DFT results

compound, system, functional, remark, result
Ru_n (n = 3) on an α-cristobalite SiO2(101) slab with 4.9 surface Si-H bonds per nm², "lowest-energy configuration found, surface reaction allowed", PBEsol, "the same calculation in r2SCAN+rVV10 missed its lab check; it reacts with the surface, and a lower structure may well be missing", energy gain per atom on clustering of isolated adatoms (positive if clustering is favorable) 1.98 eV; formation energy per atom relative to the bulk metal 2.85 eV; mean adsorption energy per atom relative to free atoms (positive = exothermic) 4.92 eV
adsorbed iridium cluster of 4 atoms on clean TiN(100), "lowest-energy isomer identified, without surface reaction", r²SCAN+rVV10, this method missed its lab check, energy gain per atom on clustering of isolated adatoms (positive if clustering is favorable) 1.08 eV; dissociation energy for loss of one atom as an isolated adatom 1.88 eV; formation energy per atom relative to the bulk metal 1.83 eV; mean adsorption energy per atom relative to free atoms (positive = exothermic) 5.75 eV; binding energy relative to separate adsorbed clusters of 2 and 2 atoms (positive if bound) 2.38 eV
"a 2-atom Pd cluster on hydroxylated α-Al2O3(0001), with 15.3 bridging OH per nm²", "lowest form found, unreacted with the surface", r²SCAN+rVV10, this method missed its lab check, energy gain per atom on clustering of isolated adatoms (positive if clustering is favorable) 0.16 eV; dissociation energy for loss of one atom as an isolated adatom 0.32 eV; mean adsorption energy per atom relative to free atoms (positive = exothermic) 1.54 eV
"Cu4/H-Si(111), with one H on every top Si atom", "lowest-energy isomer identified, without surface reaction", r²SCAN+rVV10, this method missed its lab check; an atom lies within the surface; includes the cost of raising sunken adatoms to the surface; rests on an intact structure that is metastable against reacting with the surface, energy gain per atom on clustering of isolated adatoms (positive if clustering is favorable) 0.36 eV; dissociation energy for loss of one atom as an isolated adatom 1.04 eV
"2-atom Ta cluster on bare θ-TaN(0001), ending in Ta", "lowest-energy isomer identified, without surface reaction", RPBE, the same calculation in r2SCAN+rVV10 missed its lab check, energy gain per atom on clustering of isolated adatoms (positive if clustering is favorable) 0.44 eV; dissociation energy for loss of one atom as an isolated adatom 0.87 eV; formation energy per atom relative to the bulk metal 0.86 eV; mean adsorption energy per atom relative to free atoms (positive = exothermic) 6.62 eV
4-atom Al cluster on the Ru(0001) surface, "lowest-energy isomer identified, without surface reaction", r²SCAN+rVV10, "this method missed its lab check; a larger cell may hold a lower, longer shape", energy gain per atom on clustering of isolated adatoms (positive if clustering is favorable) 0.15 eV; dissociation energy for loss of one atom as an isolated adatom 0.13 eV; formation energy per atom relative to the bulk metal -0.92 eV; mean adsorption energy per atom relative to free atoms (positive = exothermic) 4.66 eV; binding energy relative to separate adsorbed clusters of 2 and 2 atoms (positive if bound) 0.67 eV
adsorbed molybdenum cluster of 6 atoms on clean TiC(100), "lowest-energy isomer identified, without surface reaction", r²SCAN+rVV10, this method missed its lab check, energy gain per atom on clustering of isolated adatoms (positive if clustering is favorable) 1.21 eV; formation energy per atom relative to the bulk metal 1.47 eV; mean adsorption energy per atom relative to free atoms (positive = exothermic) 4.51 eV; binding energy relative to separate adsorbed clusters of 4 and 2 atoms (positive if bound) 1.82 eV
6-atom gold nucleus on the surface of monolayer MoS2, "lowest-energy isomer identified, without surface reaction", r²SCAN+rVV10, this method missed its lab check, energy gain per atom on clustering of isolated adatoms (positive if clustering is favorable) 1.48 eV; formation energy per atom relative to the bulk metal 1.30 eV; mean adsorption energy per atom relative to free atoms (positive = exothermic) 2.52 eV; binding energy relative to separate adsorbed clusters of 4 and 2 atoms (positive if bound) 1.80 eV; binding energy relative to separate adsorbed clusters of 3 and 3 atoms (positive if bound) 2.51 eV